r2SCAN+rVV10 predicts that GaF₃(10-14)/Ge(110) has a work of separation per unit area of 1.02 J/m², a shortest film–substrate distance of 1.95 Å and an interface dipole barrier of 2.63 eV.

r2SCAN+rVV10 gives P63/mmc NbSe2(0001) on Immm LiC(011), fit 3 (remark: this method failed a lab check: work of separation) a work of separation per unit area of 0.300 J/m².

r2SCAN+rVV10 predicts that Fm-3m LiBr(100) on R-3m NaLuS2(10-14) has a work of separation per unit area of 0.782 J/m², a shortest film–substrate distance of 2.51 Å and an interface dipole barrier of 0.155 eV.

r2SCAN+rVV10 gives Fm-3m K2S(111) on P63/mmc MoSe2(0001), fit 2 a work of separation per unit area of 0.253 J/m², a shortest film–substrate distance of 3.29 Å and an interface dipole barrier of -1.44 eV.

r2SCAN+rVV10 gives CuPd(110) on W2C(101) (ζ-Fe2N structure) an interface separation energy of 3.67 J/m², an interfacial work of adhesion (bounded above by 2γ of the metal) of 3.67 J/m², a Young–Dupré contact angle of 28.0 deg and an interlayer distance at the interface of 1.80 Å.

r2SCAN+rVV10 predicts that Ba₂BiSbO₆(01-12)/NaCl(100) has a shortest film–substrate distance of 2.30 Å.

r2SCAN+rVV10 predicts that Pm-3m SrTiO3(100) on R-3m YOF(0001) has a work of separation per unit area of 0.535 J/m², a shortest film–substrate distance of 2.09 Å and an interface dipole barrier of 0.209 eV.

r2SCAN+rVV10 gives Al(111)/Sb₂Te₂Se(0001) a shortest film–substrate distance of 2.96 Å and an interface dipole barrier of -0.172 eV.

r2SCAN+rVV10 predicts that NiSi₂(110)/Cr(110) has a work of separation per unit area of 3.80 J/m², a shortest film–substrate distance of 2.48 Å and a contact potential difference of -0.197 eV.

r2SCAN+rVV10 predicts that P63/mmc Dy(0001) on Pnnm RuAs2(001) has a shortest film–substrate distance of 2.69 Å and an interface dipole barrier of -1.41 eV.

r2SCAN+rVV10 with HSE06 band edges gives LaBO₃(100) covered by Cr₃C(011) (remark: this method failed a lab check: a barrier's change between two metals on one substrate) an electron injection barrier of 2.27 eV and a hole injection barrier of 4.46 eV.

r2SCAN+rVV10 gives P-3m1 SnS2(0001) on P-1 CaGe2O5(100) a work of separation per unit area of 0.306 J/m², a shortest film–substrate distance of 2.76 Å and an interface dipole barrier of -0.173 eV.